- C6H4CsNO3 in P2_1/c, missing nitrogen atom, at the chemical potentials of the host's decomposition phases: r²SCAN+rVV10 with HSE06 band edges formation energy with Fermi level in mid gap 2.07 eV
- Bi2Se2S in R3m, sulfur on the selenium site, at (0, 0, 0.6) on Wyckoff site 3a, growth optimized to form this defect: r²SCAN+rVV10 with HSE06 band edges formation energy with Fermi level in mid gap 0.04 eV
- ordered Mg0.5Zn0.5O in P3m1, interstitial hydrogen atom, under the most favorable growth conditions for the defect: r²SCAN with HSE06 band edges (remark: further charges may be stable) formation energy with Fermi level in mid gap 0.82 eV
- Sr2Bi2O2S3 in C2/m, N on O's site, in the growth that favours it most: r²SCAN with HSE06 band edges formation energy with Fermi level in mid gap 3.22 eV